HSE06 ΔSCF on r2SCAN+rVV10 geometries gives a Cl atom (in Cl5Si2; bonded to Si, and to Hf of the surface) of reacted Si2Cl6 (split into Cl5FSi2 (with F from the slab, on Hf) and Cl (on Hf)) on amorphous HfO2 with 6.7 F per nm² (coverage 0.84 per nm²) (remark: not checked against measurements; one small patch, and a learned potential made the glass; the surface is metastable, as it has a lower form; other products may be lower) a Cl 2p3/2 core-electron binding energy shift (ΔCEBE) relative to Cl bound to Si in an isolated Si2Cl6 molecule of 0.07 eV.